compound; symmetry; system; method; result
Ru; -; (0001)-oriented slab, thickness of about 8 Å, with substitution of the outermost Ru by Co; vdW-DF-cx; "density of states within about 0.2 eV of the Fermi level 1.360 states/eV per atom; spin polarisation near the Fermi level -34.69 %; largest spin moment on one atom 1.545 μB"
CsRb (110); Pm-3m, no. 221; 16.3 Å thin film; PBE; density of states within about 0.2 eV of the Fermi level 1.007 states/eV per atom
B20 NiSi; P213; (001) surface, 8.9 Å film; r2SCAN+rVV10; density of states within about 0.2 eV of the Fermi level 0.284 states/eV per atom
Ag3Sb; Pmmn, no. 59; -; r2SCAN+D4; density of states within about 0.2 eV of the Fermi level 0.208 states/eV per atom